Compound, Space group, Method, Result
Pm2MnCl8, C2/m, r2SCAN+U+rVV10, ΔHf -2.35 eV per atom
PdGa₁₂Al₆, "R3̄, no. 148", r2SCAN meta-GGA, ΔHf 0.02 eV per atom
Sr₃Zn₁₁, "Immm, no. 71", r2SCAN meta-GGA, unscreened Drude ħω_p 4.15 eV; lowest bare plasma energy over all polarisations 3.75 eV; lowest bulk plasmon energy 11.08 eV; plasmonic quality factor −ε1/ε2 at 633 nm 0.69; fraction of incident sunlight absorbed by an opaque specimen 29 %; VLT (10 nm film) 23 %
Sr₃Ir₂In₃, "Cmcm, no. 63", r2SCAN meta-GGA, N(EF) including spin-orbit coupling 0.68 per eV per atom